Q: What does r2SCAN-D4//ωB97X-D3(BJ) give for RuCl4 + HCOOH → Ru(HCOO)Cl3 + HCl (gas-phase protonolysis) (remark: the same calculation in ωB97M-V missed its lab check on activation energies; a ground state's spin is unsure)?
A: The activation enthalpy at 298 K relative to the separated reactants on the singlet surface is 38.0 kJ mol⁻¹.

Q: What does r2SCAN-D4//ωB97X-D3(BJ) give for the gas-phase abstraction Ti(CH3)2Cp2 + Cl → Ti(CH2)(CH3)Cp2 + HCl (remark: the same calculation in ωB97M-V missed its lab check on activation energies; the saddle lies below the separated products)?
A: The doublet TS enthalpy relative to isolated reactants (T = 298 K) is -88.9 kJ mol⁻¹.

Task: estimate the PW6B95-D3(BJ)//ωB97X-D3(BJ) result for SiBr2I2 + HI → SiBrI3 + HBr (gas-phase protonolysis) (remark: the same calculation in ωB97M-V missed its lab check on activation energies).
Answer: activation enthalpy at 298 K relative to the separated reactants on the singlet surface 155.8 kJ mol⁻¹

Q: What does CCSD(T)//ωB97X-D3(BJ) give for Ta(CH3)3(OH)Cl + H2O → Ta(CH3)3(OH)2 + HCl (gas-phase protonolysis) (remark: the same calculation in ωB97M-V missed its lab check on activation energies; its basis overbinds saddles with such heavy atoms, so the barrier is probably too low)?
A: The activation enthalpy at 298 K relative to the separated reactants on the singlet surface is 32.8 kJ mol⁻¹.

Task: estimate the ωB97M-V//ωB97X-D3(BJ) result for the gas-phase protolysis MoO2(OH)Cl + H2O → MoO2(OH)2 + HCl (remark: this method missed its lab check on activation energies).
Answer: activation enthalpy at 298 K relative to the separated reactants on the singlet surface 40.7 kJ mol⁻¹

Task: estimate the r2SCAN-D4//ωB97X-D3(BJ) result for the gas-phase abstraction Rh(MeCp)(chd) + NH2 → Rh(cyclo[C(CH2)CHCHCHCH])(chd) + NH3 (chd: 1,3-cyclohexadiene) (remark: the same calculation in ωB97M-V missed its lab check on activation energies).
Answer: doublet TS enthalpy relative to isolated reactants (T = 298 K) -2.0 kJ mol⁻¹

Q: What does ωB97M-V//ωB97X-D3(BJ) give for the gas-phase protolysis WH2Cp2 + CH3CH2OH → WH2(CH3CH2O)Cp + CpH (remark: this method missed its lab check on activation energies; part of the path wasn't followed, so the barrier may be higher)?
A: The activation enthalpy at 298 K relative to the separated reactants on the singlet surface is 149.6 kJ mol⁻¹.

Q: What does ωB97M-V//ωB97X-D3(BJ) give for the vapor-phase conversion of Pt(CH2CHCH2)2 and N2O to PtO(CH2CHCH2)2 and N2 via oxygen transfer (remark: this method missed its lab check on activation energies; a far lower saddle may exist)?
A: The activation enthalpy at 298 K relative to the separated reactants on the singlet surface is 196.8 kJ mol⁻¹.

Q: What does optB88-vdW//PBE0-D3(BJ) give for the gas-phase reaction CH2CCHNH2 → CHCCHNH + H2 (remark: the same calculation in ωB97M-V missed its lab check on main-group barriers)?
A: The enthalpy barrier at 298 K for one step is 261.5 kJ mol⁻¹.

Q: What does r2SCAN-D4//ωB97X-D3(BJ) give for SiHFI2 + HF → SiF2I2 + H2 (gas-phase protonolysis) (remark: the same calculation in ωB97M-V missed its lab check on activation energies)?
A: The activation enthalpy at 298 K relative to the separated reactants on the singlet surface is 112.0 kJ mol⁻¹.

Q: What does r2SCAN-D4//ωB97X-D3(BJ) give for the gas-phase abstraction W((CH3)3CN)2(N(CH3)2)2 + OH → W(CH3C(CH2)(CH3)N)((CH3)3CN)(N(CH3)2)2 + H2O (remark: the same calculation in ωB97M-V missed its lab check on activation energies)?
A: The doublet TS enthalpy relative to isolated reactants (T = 298 K) is -41.9 kJ mol⁻¹.

Task: estimate the PW6B95-D3(BJ)//ωB97X-D3(BJ) result for the vapor-phase conversion of Rh(CH2CHCH2)(CO)2 and N2O to RhO(CH2CHCH2)(CO)2 and N2 via oxygen transfer (remark: the same calculation in ωB97M-V missed its lab check on activation energies; part of the path wasn't followed, so the barrier may be higher; a far lower saddle may exist).
Answer: activation enthalpy at 298 K relative to the separated reactants on the singlet surface 186.6 kJ mol⁻¹